First-principles data

Formula & Case & Method & Remark & Water coverage [H2O per nm²] \\
\hline
(201) slab of antipolar orthorhombic Hf0.5Zr0.5O2 (space group 61, Pbca) & long axis a, with water at a chemical potential of -1.5 eV from a free molecule's energy at 0 K, lowest termination found & r²SCAN+rVV10 & not checked against measurements & 4.0 \\